First-principles data

## ScCo2Si2 (I4/mmm)
a learned potential, Reuss's bound at 300 K, on a structure that the potential relaxed and DFT didn't results
Reuss bulk modulus at 300 K by a learned potential: 156.3 GPa

## SnGaV4C2 (P-6m2)
a learned potential, Reuss's bound at 300 K, on a structure that the potential relaxed and DFT didn't results
Reuss bulk modulus at 300 K by a learned potential: 165.6 GPa